First-principles data

Calculations on AlCd$_2$AgS$_4$ (No. 121) with a fit to the RPA's screening (on r²SCAN's bands) yield a screening wave vector of 1.25 Å⁻¹.
With a fit to the RPA's screening (on r²SCAN's bands), we obtain for hafnium trisulfide (No. 11) a screening wave vector of 1.34 Å⁻¹.